Computed values

Crystal, Symmetry, Theory, Result
Hf4ZrSc3Si4Ge4, "Cm, monoclinic", DFT (PBEsol), density 7.940 g/cm³; average nearest-neighbor distance 2.605 Å; cell length a 10.56 Å; lattice parameter b 7.496 Å; unit cell dimension c 7.098 Å; cell angle beta (conventional cell) 90.12 °
SnCSi10, "C222, orthorhombic", DFT (PBEsol), density 3.022 g/cm³; average nearest-neighbor distance 2.197 Å; cell length a 5.352 Å; lattice parameter b 15.75 Å; unit cell dimension c 5.363 Å; C–neighbour distance averaged over the 4 closest atoms 1.959 Å